First-principles data

[PBEsol+SOC] orthorhombic ScPtGe (space group No. 62): plasma frequency = 3.6 eV, rms electron speed at E_F = 0.47 ×10⁶ m/s, N_↑(E_F) + N_↓(E_F) = 0.38 per eV per atom, electron-phonon coupling strength = 0.44, λ_tr = 0.44, energy below which phonons contribute 50% of the transport coupling constant λ_tr = 13 meV